Simulation summary

an isolated pair of neutral Hg and Bi atoms, lowest electronic state found, relative to the separate atoms; scalar-relativistic LDA (remark: not checked against measurements); interaction energy at a separation of 1 Å 423.6 eV; interaction energy at a separation of 1.1 Å 271.6 eV
an isolated pair of neutral Cr and Br atoms, lowest electronic state found, relative to the separate atoms; scalar-relativistic PBE0 (remark: not checked against measurements); interaction energy at a separation of 0.6 Å 784.9 eV; interaction energy at a separation of 0.7 Å 476.2 eV; interaction energy at a separation of 0.8 Å 294.6 eV; interaction energy at a separation of 0.9 Å 182.8 eV; interaction energy at a separation of 1 Å 115.6 eV; interaction energy at a separation of 1.1 Å 74.04 eV
N–Ti pair (neutral atoms, isolated), most stable electronic state found, E = 0 for the dissociated atoms; scalar-relativistic MP2 (remark: not checked against measurements); interaction energy at a separation of 0.1 Å 11200.5 eV; interaction energy at a separation of 0.125 Å 7849.3 eV; interaction energy at a separation of 0.15 Å 5769.5 eV; interaction energy at a separation of 0.2 Å 3368.4 eV; interaction energy at a separation of 0.25 Å 2100.7 eV; interaction energy at a separation of 0.3 Å 1386.2 eV
isolated neutral Sr–Sr atom pair, most stable electronic state found, E = 0 for the dissociated atoms; scalar-relativistic CCSD(T) (remark: not checked against measurements); interaction energy at a separation of 2.8 Å 2.393 eV; interaction energy at a separation of 3 Å 1.804 eV; interaction energy at a separation of 3.25 Å 1.087 eV; interaction energy at a separation of 3.5 Å 0.561 eV; interaction energy at a separation of 3.75 Å 0.241 eV; interaction energy at a separation of 4 Å 0.059 eV
Y–Ba pair (neutral atoms, isolated), most stable electronic state found, E = 0 for the dissociated atoms; scalar-relativistic MP2 (remark: not checked against measurements); interaction energy at a separation of 2.8 Å 0.547 eV
an isolated pair of neutral Ar and Sb atoms, lowest electronic state found, relative to the separate atoms; scalar-relativistic r2SCAN (remark: not checked against measurements); interaction energy at a separation of 1.2 Å 77.36 eV; interaction energy at a separation of 1.3 Å 53.50 eV; interaction energy at a separation of 1.4 Å 36.86 eV; interaction energy at a separation of 1.5 Å 25.39 eV; interaction energy at a separation of 1.6 Å 17.57 eV; interaction energy at a separation of 1.8 Å 8.678 eV
Be–Hf pair (neutral atoms, isolated), most stable electronic state found, E = 0 for the dissociated atoms; scalar-relativistic MP2 (remark: not checked against measurements; lacks spin-orbit coupling, which matters here); interaction energy at a separation of 2.2 Å -0.475 eV
an isolated pair of neutral S and Y atoms, lowest electronic state found, relative to the separate atoms; scalar-relativistic CCSD(T) (remark: not checked against measurements); interaction energy at a separation of 2 Å -3.954 eV
B–Hg pair (neutral atoms, isolated), most stable electronic state found, E = 0 for the dissociated atoms; scalar-relativistic PBE0 (remark: not checked against measurements); interaction energy at a separation of 0.2 Å 6350.9 eV; interaction energy at a separation of 0.25 Å 3926.3 eV; interaction energy at a separation of 0.3 Å 2585.9 eV; interaction energy at a separation of 0.35 Å 1758.4 eV; interaction energy at a separation of 0.4 Å 1229.9 eV; interaction energy at a separation of 0.45 Å 886.1 eV
an isolated pair of neutral Kr and Cd atoms, lowest electronic state found, relative to the separate atoms; scalar-relativistic Hartree-Fock (remark: not checked against measurements); interaction energy at a separation of 0.7 Å 870.6 eV; interaction energy at a separation of 0.8 Å 536.4 eV; interaction energy at a separation of 0.9 Å 329.7 eV; interaction energy at a separation of 1 Å 206.7 eV; interaction energy at a separation of 1.1 Å 133.8 eV; interaction energy at a separation of 1.2 Å 89.24 eV
Cu–Tc pair (neutral atoms, isolated), most stable electronic state found, E = 0 for the dissociated atoms; scalar-relativistic CCSD(T) (remark: not checked against measurements); interaction energy at a separation of 0.7 Å 562.7 eV; interaction energy at a separation of 0.8 Å 323.0 eV; interaction energy at a separation of 1.3 Å 29.71 eV; interaction energy at a separation of 1.4 Å 19.02 eV; interaction energy at a separation of 1.6 Å 7.309 eV; interaction energy at a separation of 1.8 Å 2.052 eV
isolated neutral Li–Li atom pair, most stable electronic state found, E = 0 for the dissociated atoms; scalar-relativistic CCSD(T) (remark: not checked against measurements; less sure, as one determinant describes the pair poorly); interaction energy at a separation of 0.7 Å 17.86 eV; interaction energy at a separation of 0.8 Å 11.73 eV; interaction energy at a separation of 0.9 Å 8.121 eV; interaction energy at a separation of 1 Å 5.898 eV; interaction energy at a separation of 1.1 Å 4.438 eV; interaction energy at a separation of 1.2 Å 3.397 eV
Hf–Pt pair (neutral atoms, isolated), most stable electronic state found, E = 0 for the dissociated atoms; scalar-relativistic MP2 (remark: not checked against measurements); interaction energy at a separation of 0.9 Å 471.4 eV; interaction energy at a separation of 1 Å 279.9 eV
K–Co pair (neutral atoms, isolated), most stable electronic state found, E = 0 for the dissociated atoms; scalar-relativistic LDA (remark: not checked against measurements); interaction energy at a separation of 0.5 Å 974.2 eV; interaction energy at a separation of 0.6 Å 524.1 eV; interaction energy at a separation of 0.7 Å 282.4 eV; interaction energy at a separation of 0.8 Å 160.0 eV; interaction energy at a separation of 0.9 Å 94.96 eV; interaction energy at a separation of 1 Å 58.02 eV
Si–Se pair (neutral atoms, isolated), most stable electronic state found, E = 0 for the dissociated atoms; scalar-relativistic CCSD(T) (remark: not checked against measurements); interaction energy at a separation of 0.2 Å 9028.3 eV; interaction energy at a separation of 0.25 Å 5638.9 eV; interaction energy at a separation of 0.3 Å 3663.0 eV; interaction energy at a separation of 0.35 Å 2480.6 eV; interaction energy at a separation of 0.4 Å 1752.6 eV; interaction energy at a separation of 0.45 Å 1286.3 eV
an isolated pair of neutral H and Cd atoms, lowest electronic state found, relative to the separate atoms; scalar-relativistic MP2 (remark: not checked against measurements); interaction energy at a separation of 0.6 Å 61.69 eV; interaction energy at a separation of 0.7 Å 36.17 eV; interaction energy at a separation of 0.8 Å 21.90 eV; interaction energy at a separation of 0.9 Å 13.37 eV; interaction energy at a separation of 1 Å 8.043 eV; interaction energy at a separation of 1.1 Å 4.645 eV
V–Ge pair (neutral atoms, isolated), most stable electronic state found, E = 0 for the dissociated atoms; scalar-relativistic LDA (remark: not checked against measurements); interaction energy at a separation of 1.2 Å 37.04 eV; interaction energy at a separation of 1.3 Å 22.61 eV; interaction energy at a separation of 1.4 Å 13.51 eV; interaction energy at a separation of 1.5 Å 7.497 eV; interaction energy at a separation of 1.6 Å 3.427 eV; interaction energy at a separation of 1.8 Å -0.839 eV
an isolated pair of neutral H and Se atoms, lowest electronic state found, relative to the separate atoms; scalar-relativistic MP2 (remark: not checked against measurements); interaction energy at a separation of 1.2 Å -2.070 eV
Mo–Cs pair (neutral atoms, isolated), most stable electronic state found, E = 0 for the dissociated atoms; scalar-relativistic ωB97M-V (remark: not checked against measurements); interaction energy at a separation of 2.4 Å 0.933 eV; interaction energy at a separation of 2.6 Å 0.157 eV; interaction energy at a separation of 2.8 Å -0.344 eV; interaction energy at a separation of 3 Å -0.664 eV
Rh–Xe pair (neutral atoms, isolated), most stable electronic state found, E = 0 for the dissociated atoms; scalar-relativistic CCSD(T) (remark: not checked against measurements); interaction energy at a separation of 2.6 Å -0.269 eV
Ar–Sr pair (neutral atoms, isolated), most stable electronic state found, E = 0 for the dissociated atoms; scalar-relativistic MP2 (remark: not checked against measurements); interaction energy at a separation of 2.8 Å 0.465 eV; interaction energy at a separation of 3 Å 0.306 eV; interaction energy at a separation of 3.25 Å 0.188 eV; interaction energy at a separation of 3.5 Å 0.111 eV; interaction energy at a separation of 3.75 Å 0.060 eV; interaction energy at a separation of 4 Å 0.026 eV
Sc–I pair (neutral atoms, isolated), most stable electronic state found, E = 0 for the dissociated atoms; scalar-relativistic r2SCAN (remark: not checked against measurements); interaction energy at a separation of 0.6 Å 1058.7 eV; interaction energy at a separation of 0.7 Å 628.4 eV; interaction energy at a separation of 0.8 Å 399.8 eV; interaction energy at a separation of 0.9 Å 267.7 eV; interaction energy at a separation of 1 Å 183.3 eV; interaction energy at a separation of 1.1 Å 124.8 eV
Mg–Hg pair (neutral atoms, isolated), most stable electronic state found, E = 0 for the dissociated atoms; scalar-relativistic r2SCAN (remark: not checked against measurements); interaction energy at a separation of 0.6 Å 800.4 eV; interaction energy at a separation of 0.7 Å 476.4 eV; interaction energy at a separation of 0.8 Å 298.2 eV; interaction energy at a separation of 0.9 Å 192.3 eV; interaction energy at a separation of 1 Å 124.7 eV; interaction energy at a separation of 1.1 Å 81.70 eV
K–Zr pair (neutral atoms, isolated), most stable electronic state found, E = 0 for the dissociated atoms; scalar-relativistic LDA (remark: not checked against measurements); interaction energy at a separation of 1.2 Å 58.17 eV; interaction energy at a separation of 1.3 Å 39.38 eV; interaction energy at a separation of 1.4 Å 26.77 eV; interaction energy at a separation of 1.5 Å 17.96 eV; interaction energy at a separation of 1.6 Å 11.88 eV; interaction energy at a separation of 1.8 Å 4.877 eV
He–Ga pair (neutral atoms, isolated), most stable electronic state found, E = 0 for the dissociated atoms; scalar-relativistic MP2 (remark: not checked against measurements); interaction energy at a separation of 0.07 Å 7600.3 eV; interaction energy at a separation of 0.1 Å 4461.0 eV; interaction energy at a separation of 0.125 Å 3120.2 eV; interaction energy at a separation of 0.15 Å 2281.5 eV; interaction energy at a separation of 0.2 Å 1313.4 eV; interaction energy at a separation of 0.25 Å 806.9 eV
K–Hg pair (neutral atoms, isolated), most stable electronic state found, E = 0 for the dissociated atoms; scalar-relativistic CCSD(T) (remark: not checked against measurements); interaction energy at a separation of 2.8 Å 0.470 eV; interaction energy at a separation of 3 Å 0.217 eV; interaction energy at a separation of 3.25 Å 0.058 eV
Cs–Hf pair (neutral atoms, isolated), most stable electronic state found, E = 0 for the dissociated atoms; scalar-relativistic ωB97M-V (remark: not checked against measurements; lacks spin-orbit coupling, which matters here); interaction energy at a separation of 2 Å 7.523 eV; interaction energy at a separation of 2.2 Å 3.571 eV; interaction energy at a separation of 2.4 Å 1.643 eV; interaction energy at a separation of 2.6 Å 0.688 eV; interaction energy at a separation of 2.8 Å 0.196 eV; interaction energy at a separation of 3 Å -0.056 eV
an isolated pair of neutral Mg and Ta atoms, lowest electronic state found, relative to the separate atoms; scalar-relativistic MP2 (remark: not checked against measurements); interaction energy at a separation of 0.25 Å 8331.0 eV; interaction energy at a separation of 0.3 Å 5288.6 eV; interaction energy at a separation of 0.35 Å 3513.2 eV; interaction energy at a separation of 0.4 Å 2434.8 eV; interaction energy at a separation of 0.45 Å 1738.9 eV; interaction energy at a separation of 0.5 Å 1262.3 eV
an isolated pair of neutral C and Ne atoms, lowest electronic state found, relative to the separate atoms; scalar-relativistic Hartree-Fock (remark: not checked against measurements); interaction energy at a separation of 0.3 Å 670.6 eV; interaction energy at a separation of 0.35 Å 478.7 eV; interaction energy at a separation of 0.4 Å 342.8 eV; interaction energy at a separation of 0.45 Å 246.6 eV; interaction energy at a separation of 0.5 Å 178.7 eV; interaction energy at a separation of 0.6 Å 96.83 eV
Cd–Hg pair (neutral atoms, isolated), most stable electronic state found, E = 0 for the dissociated atoms; scalar-relativistic ωB97M-V (remark: not checked against measurements); interaction energy at a separation of 0.9 Å 504.6 eV; interaction energy at a separation of 1 Å 323.9 eV; interaction energy at a separation of 1.1 Å 211.2 eV; interaction energy at a separation of 1.2 Å 139.9 eV; interaction energy at a separation of 1.3 Å 93.64 eV; interaction energy at a separation of 1.4 Å 62.40 eV
Pd–Ag pair (neutral atoms, isolated), most stable electronic state found, E = 0 for the dissociated atoms; scalar-relativistic r2SCAN (remark: not checked against measurements); interaction energy at a separation of 2.4 Å -1.416 eV
Cu–Sr pair (neutral atoms, isolated), most stable electronic state found, E = 0 for the dissociated atoms; scalar-relativistic ωB97M-V (remark: not checked against measurements); interaction energy at a separation of 0.6 Å 995.8 eV; interaction energy at a separation of 0.7 Å 552.2 eV; interaction energy at a separation of 0.8 Å 312.3 eV; interaction energy at a separation of 0.9 Å 185.5 eV; interaction energy at a separation of 1 Å 114.8 eV; interaction energy at a separation of 1.1 Å 72.90 eV